First-principles data

| Formula | Space group | Case | Functional | Remark | Result | expt. |
|---|---|---|---|---|---|---|
| C6H8O2 | C2/c, monoclinic | at 2 GPa | B3LYP | - | calculated E_g^dir 3.888 eV | - |
| Ba3SrGe2O6 | P-3m1, trigonal | -1% biaxial strain in the (10-10) plane | rSCAN | - | directional harmonic mean hole mass ⟨1/m_h*⟩⁻¹ 1.070 m₀ | - |
| SnNi5 | P-62m, hexagonal | - | PBEsol | - | shear sound speed (polycrystalline) 2.699 km/s; θ_D from the mean sound velocity 397.2 K | - |
| FeNi2Te4 | C2/m, monoclinic | - | MVS | - | density of states within about 0.2 eV of the Fermi energy 0.772 states/eV per atom; spin polarisation in the vicinity of the Fermi level -29.92 %; maximum spin magnetic moment on a single atom 2.449 μ_B | - |
| Fr2PtH4 | I4/mmm | - | HSE06 | - | CBM effective mass 0.53 m₀ | - |
| NbVRu3Pb2 | R3m, rhombohedral | on the lattice of NbVRu3Ge2 | AM05 | - | calculated E_g 0.00 eV | - |
| Fe2Co2Sn | R-3m, rhombohedral | - | PET-OMat-S (machine-learned potential) | - | atomic volume 13.1 Å3/atom | - |
| K2NaP | P6_3/mmc, hexagonal | - | BLYP+D3(BJ) | - | c33 44.52 GPa; c44 12.40 GPa; Poisson's ratio (Voigt–Reuss–Hill average) 0.226; isotropic aggregate V_P 4.630 km/s; shear sound speed (polycrystalline) 2.756 km/s; θ_D from the mean sound velocity 299.4 K | - |
| Cs3RhF6 | C2/m, monoclinic | - | optPBE-vdW | doubtful | CBM effective mass 2.24 m₀ | - |
| CdHgV2O6 | P1 | P1 order with 100% unlike pairs | PBEsol | - | atomic volume 15.1 Å3/atom | - |
| KLaSn2O6 | P4/mmm | -1.2% uniaxial strain along [100] | r2SCAN | - | CBM effective mass 0.24 m₀ | - |
| sodium hydrogen selenide (NaHSe) | Ama2, orthorhombic | - | HSE06+D3(BJ) | doubtful: it includes the strain energy of another functional's geometry | formation enthalpy -0.67 eV/atom | NaHSe (II, R-3m): formation enthalpy -27.8 kcal/mol |
| Lu6Se5 | C2/m, monoclinic | -0.8% biaxial strain in the (001) plane | r2SCAN | - | lattice parameter a 6.751 angstrom; b lattice parameter 11.68 angstrom; c-axis length 6.838 angstrom; mass per unit volume 9.456 g/cm^3; mean nearest-neighbour (NN) spacing 2.776 angstrom; shortest Lu–neighbor distance in the first coordination shell 2.770 angstrom | - |
| InGeP | P63mc | - | PBEsol | doubtful | c-axis length 10.91 angstrom; shortest In–neighbor distance in the first coordination shell 2.879 angstrom | - |
| ZrNbGaC | P3m1, trigonal | P3m1 order with 33% unlike pairs | HSE06 | doubtful: it includes the strain energy of another functional's geometry | ΔE relative to the P-6m2 ordered structure (33% unlike pairs) -2.615 meV per atom | - |
| RbMgBiCl6 | P312, trigonal | at 1.5 GPa | WC | - | calculated E_g^dir 4.022 eV | - |